Calculated properties

With r²SCAN+rVV10 with independent particles and HSE06's gap, where absorption reaches 1 per μm, we obtain for Cs₂PdS₂ (Immm) (remark: by direct transitions alone, 0.67 eV above the indirect gap) a photon energy at which absorption reaches 1 per μm of 2.88 eV.
Calculations on AlSeF (P6̄m2) with r²SCAN+rVV10 with independent particles and HSE06's gap, where absorption reaches 1 per μm yield a photon energy at which absorption reaches 1 per μm of 4.44 eV.
With r²SCAN with independent particles and HSE06's gap, where absorption reaches 1 per μm, we obtain for LiMoO₂(AsO₄) (Pna2₁) (remark: by direct transitions alone, 0.15 eV above the indirect gap) a photon energy at which absorption reaches 1 per μm of 4.44 eV.
Calculations on Rb₄Na₂Zn₂O₅ (C2/m) with r²SCAN+rVV10 with independent particles and HSE06's gap, where absorption reaches 1 per μm yield a photon energy at which absorption reaches 1 per μm of 3.03 eV.
With r²SCAN+rVV10 with independent particles and HSE06's gap, where absorption reaches 1 per μm, we obtain for LiMgN (R-3m) a photon energy at which absorption reaches 1 per μm of 2.87 eV.
Calculations on beta-zirconium nitride chloride with r²SCAN+rVV10 with independent particles and HSE06's gap, where absorption reaches 1 per μm (remark: by direct transitions alone, 1.09 eV above the indirect gap) yield a photon energy at which absorption reaches 1 per μm of 3.82 eV.
With an independent-particle absorption spectrum (r²SCAN+D4, shifted to HSE06's gap), we obtain for tungsten dioxydichloride (Cc) a photon energy at which absorption reaches 1 per μm of 3.54 eV, an electronic permittivity by independent particles of 4.50, a long-wave birefringence by independent particles of 0.260, a long-wave refractive index by independent particles of 2.12, a Abbe number of 11.2 and a theoretical height of the onset of absorption above the band gap of 0.29 eV.
With r²SCAN with independent particles and HSE06's gap, where absorption reaches 1 per μm, we obtain for RbBaLaTi₃O₉ (Cm) (gap: HSE06, wavelength: 1550, thickness: 500) (remark: by direct transitions alone, 0.82 eV above the indirect gap) a photon energy at which absorption reaches 1 per μm of 4.02 eV.
Calculations on SiBr₂Cl₄ (C2) (gap: HSE06, wavelength: 366, thickness: 500) with r²SCAN+rVV10 with independent particles and HSE06's gap, where absorption reaches 1 per μm yield a photon energy at which absorption reaches 1 per μm of 2.02 eV.
With r²SCAN+rVV10 with independent particles and r²SCAN+rVV10's gap, where absorption reaches 1 per μm, we obtain for Ge2I3Br (R-3m) (remark: by direct transitions alone, 0.42 eV above the indirect gap) a photon energy at which absorption reaches 1 per μm of 2.42 eV.
Calculations on antimony selenobromide (Pnma) with r²SCAN+rVV10 with independent particles and HSE06's gap, where absorption reaches 1 per μm (remark: by direct transitions alone, 0.37 eV above the indirect gap) yield a photon energy at which absorption reaches 1 per μm of 2.26 eV.
Calculations on Rb₃TaSe₄ (Pnma) with r²SCAN+rVV10 with independent particles and HSE06's gap, where absorption reaches 1 per μm yield a photon energy at which absorption reaches 1 per μm of 3.36 eV.
Calculations on CsAg3S2 (C2/m) with r²SCAN+rVV10 with independent particles and HSE06's gap, where absorption reaches 1 per μm yield a photon energy at which absorption reaches 1 per μm of 1.37 eV.
With r²SCAN+rVV10 with independent particles and HSE06's gap, where absorption reaches 1 per μm, we obtain for alpha-thorium(IV) chloride a photon energy at which absorption reaches 1 per μm of 5.51 eV.
Calculations on K2Na2ZnP2 (R-3m) with an independent-particle absorption spectrum (r²SCAN+rVV10, shifted to HSE06's gap) yield a photon energy at which absorption reaches 1 per μm of 2.16 eV, an electronic permittivity by independent particles of 5.12, a spread of the onset of absorption between polarisations of 0.66 eV and a theoretical height of the onset of absorption above the band gap of 0.56 eV.
Calculations on Ba2MgMoO6 (Fm-3m) with r²SCAN with independent particles and HSE06's gap, where absorption reaches 1 per μm (remark: by direct transitions alone, 0.32 eV above the indirect gap) yield a photon energy at which absorption reaches 1 per μm of 3.78 eV.